Compound & Symmetry & System & Functional & Remark & Result \\
\hline
Ag-Zn-Sn compound Ag12Zn3Sn & P4/mmm & - & PET-OMAD-S (machine-learned potential) & - & C44 41.00 GPa; νH 0.370; longitudinal wave velocity of the polycrystalline aggregate 3.783 km s⁻¹; speed of sound (shear waves, polycrystal) 1.716 km s⁻¹; θD from elastic constants 226.5 K \\
Zr2PtS2Se4 & P3m1 & - & r²SCAN & - & calculated bandgap energy 0.4 eV \\
Nb2NiAl3 & P63/mmc & - & r2SCAN-L & doubtful: it includes the strain energy of another functional's geometry & heat of formation -0.6 eV atom⁻¹ \\
FeNi2S4 & C2/m & on the lattice of FeV2S4 & PBEsol & - & longitudinal wave velocity of the polycrystalline aggregate 5.483 km s⁻¹; speed of sound (shear waves, polycrystal) 2.885 km s⁻¹; θD from elastic constants 402.1 K \\
Y3ZrRh4 & P4/mmm & +2% biaxial strain in the (001) plane, other dimensions held & PBEsol & - & average in-plane stress (tensile positive) 5.455 GPa \\
C16H16N2S4 & P-1 & - & r2SCAN+D3(BJ) & - & cell volume per atom 11 Å3/atom \\
scandium iridium oxide Sc3IrO6 & R-3 & ε_biax = +0.5% in the (0001) plane & HSE06 & - & calculated bandgap energy 3.9 eV \\
Cs2KYBr6 & Fm-3m & +3.6% biaxial strain in the (001) plane & HSE06 & - & calculated bandgap energy 5.3 eV \\